HfNbZn4 (F-43m, cubic) by r²SCAN -> EFG Vzz (Hf) -5.25 ×10²¹ V/m², η of the EFG at Hf 0.00, absolute value of the nuclear quadrupole coupling constant of hafnium 428 MHz, highest-frequency Hf NQR line 91.7 MHz, EFG Vzz (Nb) -2.79 ×10²¹ V/m², η of the EFG at Nb 0.00
Cu2SnSe2S (Cmc21, orthorhombic) by r²SCAN -> K/G 2.49, longitudinal sound velocity 4.30 km s⁻¹, transverse wave speed cT 2.20 km s⁻¹, average acoustic velocity 2.46 km s⁻¹, θ_Debye 261 K, lower limit of lattice thermal conductivity 0.61 W m⁻¹ K⁻¹
Na2Mg2FeH8 (Pbam) by r²SCAN -> valence-band separation Ev1 − Ev2 0.00 eV
Sr3MoN4 (Pmn21) by HSE -> calculated minimum direct band gap 3.31 eV, calculated electronic band gap Eg with SOC included 3.19 eV